First-principles data

At the DFT-r2SCAN level, CsGdMo2O8 in P2/c shows a formation energy of -2.6 eV per atom. At the DFT-r2SCAN level, Ca3GaN in Pm-3m, No. 221 shows a d_NN(Ca–N) of 2.43 angstrom and a d_NN(Ca–Ga) of 3.43 angstrom.